DFT results

crystal & symmetry & system & theory & remark & result \\
\hline
NiAg2 & I4/mmm & - & PET-OMat-S (machine-learned potential) & - & G_Hill 36.06 GPa; Hill-averaged Young's modulus 97.74 GPa; elastic stiffness c11 166.0 GPa; elastic stiffness c12 70.21 GPa; elastic stiffness c13 102.9 GPa; elastic stiffness c33 128.5 GPa \\
Cd2ScPd2 & C2/m & - & HSE12 & - & average volume per atom 18 Å³ per atom \\
Pb5SnS5Se & P3m1 & - & TASK & - & theoretical lowest direct bandgap 1.156 eV \\
ZrTiGeS6 & P3m1 & - & r2SCAN+rVV10 & without LO-TO splitting & ω_max(Γ) 392 cm⁻¹ \\
Ti4Se5 & I4/m & - & GFN1-xTB (tight binding) & - & elastic stiffness c44 3.84 GPa; ν_H 0.394 \\
CaSnO3 & R-3 & -2% uniaxial strain along [11-20] & MACE-MPA-0 (machine-learned potential) & without LO-TO splitting & ω_max(Γ) 587 cm⁻¹ \\
BaScSiF & P4/nmm & +1.5% biaxial strain in the (100) plane, other dimensions held & MACE-MPA-0 (machine-learned potential) & - & E_strained − E_unstrained 3.416 meV per atom; average in-plane stress (tensile positive) 1.382 GPa \\
RbHgBiBr3Cl3 & P1 & - & DFT (LDA) & doubtful: it includes the strain energy of another functional's geometry & mixing enthalpy with respect to P312 RbHgBiBr6 and P312 RbHgBiCl6 6.179 meV per atom \\
anti-CdI2-type Ti2O & P-3m1 & -2% uniaxial strain along [1-100] & SevenNet-l3i5 (machine-learned potential) & - & lowest optical-branch frequency at the BZ center (negative for an imaginary mode) 187.5 cm⁻¹ \\
ordered Hg0.25Mg0.75Te & Amm2 & -2% uniaxial strain along [001] & DFT (r2SCAN) & - & distance from mercury to the furthest atom in its first coordination sphere 2.851 Å; mean lateral strain ε_lat 0.802 % \\
H2I3 & Fdd2 & - & r2SCAN+D3(BJ) & - & theoretical E_gap 0.0 eV \\
bismuth sulfobromide & P21/m & +0.8% biaxial strain in the (100) plane & MACE-MPA-0+D3(BJ) (machine-learned potential) & - & lowest optical-branch frequency at the BZ center (negative for an imaginary mode) 40.16 cm⁻¹ \\
Cd3Hg2S5 & R3m & -3% uniaxial strain along [0001], other dimensions held & DFT-PBEsol & - & lowest optical-branch frequency at the BZ center (negative for an imaginary mode) 18.79 cm⁻¹ \\
TiHfCAs & P63mc & - & DFT (r2SCAN) & - & average volume per atom 15 Å³ per atom \\
Mo6GaSb & Pm-3 & - & DFT (r2SCAN) & - & ΔE_f -0.1 eV/atom \\
ordered Hg0.25Zn0.75S & Cm & at 2 GPa & PBEsol+D3(BJ) & - & average volume per atom 20 Å³ per atom \\
Ag2Au2SeS & Pm & - & hybrid DFT (HSE06) & doubtful: the cell and its end members may not have kept one structure & mixing enthalpy with respect to P21/m AgAuS and P21/m AgAuSe 3.026 meV per atom \\
WRe2S5Te & P3m1 & - & r2SCAN+D3(BJ) & doubtful & total magnetic moment per atom 0.1 μ_B/atom \\
SrP & P-6m2 & - & hybrid DFT (HSE06) & - & theoretical E_gap 1.2 eV \\
BaTl2Te4 & Cccm & - & hybrid DFT (HSE06) & - & theoretical lowest direct bandgap 0.967 eV \\
Ag4RhCu & I422 & on the lattice of Mg4RhCu & MACE-MPA-0 (machine-learned potential) & - & lowest optical-branch frequency at the BZ center (negative for an imaginary mode) 31.09 cm⁻¹ \\
Ti3MoCu2 & P-3m1 & - & SCAN+rVV10 & doubtful: it includes the strain energy of another functional's geometry & ΔE_f -0.1 eV/atom \\
LiInSeS & I212121 & - & r2SCAN+rVV10 & - & directional harmonic mean hole mass ⟨1/m_h*⟩⁻¹ 0.540 m0 \\
SrMg2P2O8 & R-3 & on the lattice of BaMg2P2O8 & HSE06+BSE & - & binding energy E_b of the lowest-energy direct exciton 0.838 eV; BSE refractive index at 589 nm 1.700 \\